Sc3RuAg2 [P4/mmm] by PET-OMat-S (machine-learned potential) -> single-crystal elastic constant C44 43.44 GPa, Poisson's ratio (Voigt–Reuss–Hill average) 0.316, polycrystalline longitudinal sound velocity 4.676 km/s, speed of sound (shear waves, polycrystal) 2.425 km/s, Debye characteristic temperature from elastic data 302.7 K
Pb3SiO6 [R-3, no. 148] by MACE-MPA-0 (machine-learned potential) -> single-crystal elastic constant C44 39.33 GPa, Poisson's ratio (Voigt–Reuss–Hill average) 0.351, polycrystalline longitudinal sound velocity 4.453 km/s, speed of sound (shear waves, polycrystal) 2.133 km/s, Debye characteristic temperature from elastic data 302.6 K
In4LiI5 [R-3m, no. 166] by PET-OMat-S (machine-learned potential) -> single-crystal elastic constant C44 10.47 GPa, Poisson's ratio (Voigt–Reuss–Hill average) 0.335, polycrystalline longitudinal sound velocity 2.159 km/s, speed of sound (shear waves, polycrystal) 1.077 km/s, Debye characteristic temperature from elastic data 105.1 K
B7P2Bi3Sb2 [R3m] by PET-MAD-S 1.6 (machine-learned potential) -> single-crystal elastic constant C44 72.87 GPa, Poisson's ratio (Voigt–Reuss–Hill average) 0.184, polycrystalline longitudinal sound velocity 5.486 km/s, speed of sound (shear waves, polycrystal) 3.413 km/s, Debye characteristic temperature from elastic data 434.0 K
Ge4STe3 [R-3m, no. 166] by DFT (LDA) -> single-crystal elastic constant C44 69.78 GPa, Poisson's ratio (Voigt–Reuss–Hill average) 0.191, polycrystalline longitudinal sound velocity 4.481 km/s, speed of sound (shear waves, polycrystal) 2.769 km/s, Debye characteristic temperature from elastic data 317.0 K
SnPbSi6 [P-42m] by DFT-PBEsol -> single-crystal elastic constant C44 51.31 GPa, Poisson's ratio (Voigt–Reuss–Hill average) 0.257, polycrystalline longitudinal sound velocity 5.418 km/s, speed of sound (shear waves, polycrystal) 3.100 km/s, Debye characteristic temperature from elastic data 357.2 K
TaNi2Ga [P4/mmm, no. 123] by PET-OMat-S (machine-learned potential) -> single-crystal elastic constant C44 110.8 GPa, Poisson's ratio (Voigt–Reuss–Hill average) 0.339, polycrystalline longitudinal sound velocity 4.811 km/s, speed of sound (shear waves, polycrystal) 2.375 km/s, Debye characteristic temperature from elastic data 335.2 K
CsTlZrF6 [P312, no. 149] by PET-MAD-S 1.6 (machine-learned potential) -> single-crystal elastic constant C44 8.13 GPa, Poisson's ratio (Voigt–Reuss–Hill average) 0.328, polycrystalline longitudinal sound velocity 2.370 km/s, speed of sound (shear waves, polycrystal) 1.199 km/s, Debye characteristic temperature from elastic data 139.7 K